Computed values

| Compound | Symmetry | System | Method | Remark | Electron effective mass [m_0] |
|---|---|---|---|---|---|
| alpha-nitrogen (N) | - | shear strain of +1.5% between the [001] and [110] directions | vdW-DF | - | 1.90 |
| monoclinic CaSe2 (calcium selenide) | C2/c, monoclinic | - | TM | doubtful | 0.20 |
| rhombohedral ordered Sr0.5Ca0.5O | R-3m, rhombohedral | - | r2SCAN meta-GGA | - | 0.54 |
| trigonal ZrTi2SnS8 (zirconium titanium tin sulfide) | P3m1, trigonal | - | DFT-LDA | - | 1.04 |
| Mg2PbZnTe4 | Pm | on the lattice of Mg2HgZnTe4 | AK13 | - | 0.33 |
| cubic Mg6SnO8 (magnesium tin oxide) | Fm-3m, cubic | ε_biax = +1.5% in the (001) plane, all other strains zero | DFT (PBEsol) | - | 0.33 |
| orthorhombic ordered In0.75Ga0.25P0.75Sb0.25 | Amm2, orthorhombic | - | r2SCAN meta-GGA | - | 0.06 |
| rhombohedral intermetallic Sr3Bi2 | R-3c, rhombohedral | - | PBEsol+SOC | doubtful: the gap is so narrow that the bands may be inverted | 0.07 |
| monoclinic Pb3SnTe4 (lead tin telluride) | C2/m, monoclinic | -1% biaxial strain parallel to (001) | r2SCAN meta-GGA | doubtful | 0.14 |
| monoclinic MgPb2SnS4 (magnesium lead tin sulfide) | C2/m, monoclinic | - | r2SCAN meta-GGA | - | 0.27 |
| monoclinic C2HgN2Se2 | C2/m, monoclinic | - | rev-vdW-DF2 | - | 0.67 |
| orthorhombic C3H5P3O8 | Cmc21, orthorhombic | - | HSE06+D3(BJ) | - | 2.04 |
| Pb4SSe2Te | R3m | - | r²SCAN-L | doubtful | 0.16 |
| KInSe2 | I-42d | - | r2SCAN meta-GGA | - | 0.29 |
| okayamalite (Ca2B2SiO7) | - | - | r2SCAN meta-GGA | - | 0.58 |
| monoclinic C10F8 | P21/c, monoclinic | ε_[010] = +1.6%, uniaxial | r²SCAN+D3(BJ) | doubtful | 8.83 |
| spinel Al2CdO4 | Fd-3m, cubic | under 4 GPa pressure | optB88-vdW | - | 0.32 |
| cubic Sr2MoCdO6 (strontium molybdenum cadmium oxide) | Fm-3m, cubic | - | HSE06 hybrid DFT | - | 1.96 |
| lithium niobate-type TiMgO3 | - | ε_[1-100] = +0.75%, uniaxial | DFT (PBEsol) | doubtful: two programs disagree under PBEsol | 1.82 |
| Mg5ZnS4Te2 | P3m1 | - | DFT (PBEsol) | - | 0.23 |
| hexagonal CsRbNaAs (cesium rubidium sodium arsenide) | P63mc, hexagonal | under 2 GPa pressure | HSE06 hybrid DFT | - | 0.18 |
| Ge2SnSiO8 | Pmmm | +2% uniaxial strain along [001], other dimensions held | DFT (PBEsol) | - | 0.23 |
| monoclinic C38H22 | P21/c, monoclinic | under 2 GPa pressure | PBEsol+D3 | doubtful | 2.85 |
| CsNa2VO4 | I-42m | - | SCAN+rVV10 | - | 1.87 |
| trigonal Sb6SeTe8 | P3m1, trigonal | - | r²SCAN+rVV10 | doubtful: the gap is so narrow that the bands may be inverted | 0.11 |
| tetragonal RbNa2VO4 (rubidium sodium vanadium oxide) | I-42m, tetragonal | - | DFT (PBEsol) | - | 2.10 |
| monoclinic C2H6N4Se2 | P21/c, monoclinic | under 1.5 GPa pressure | DFT-LDA | - | 2.95 |
| triclinic ordered GaTeCl0.5Br0.5 | P1, triclinic | P1 ordering | rVV10 | - | 0.33 |
| cubic Cs2LiRhF6 (cesium lithium rhodium fluoride) | Fm-3m, cubic | - | MGGAC | - | 2.96 |
| r-BN | R3m | +1.5% shear strain between [1-100] and [11-20] | AK13 | - | 0.64 |
| monoclinic ordered In0.125Al0.875As0.875P0.125 | Cm, monoclinic | - | DFT (PBEsol) | doubtful | 0.32 |
| FeGaAl | I4mm | - | r²SCAN+rVV10 | doubtful: the gap is so narrow that the bands may be inverted | 2.09 |